[r²SCAN] trigonal Ir2Cu (P-3m1): volume = 13.5 Å³/atom
[r²SCAN] Hf24Si7CO64 (P-42m): volume = 10.5 Å³/atom
[r²SCAN] orthorhombic Y2MnSbO7 (Imma): volume = 12.1 Å³/atom
[r²SCAN] Sr2AlGe3 (Pnma): volume = 25.7 Å³/atom